DFT results

When bis(ethylcyclopentadienyl)ruthenium adsorbed on a full inhibitor layer of diethyl sulfide (bound by Et2S → C2H5S* + C2H5*; 2.2 per nm²), less one molecule per cell, on pristine (100) surface of TiN (1.78 nm² cell) is calculated with r2SCAN+rVV10, the nearest-neighbor distance from the molecule's H to surface Ti is 2.43 Å, the precursor Ru height above the top non-hydrogen atom of the undisturbed layer is 1.6 Å and the Q_Bader(adsorbate) is -0.01 e.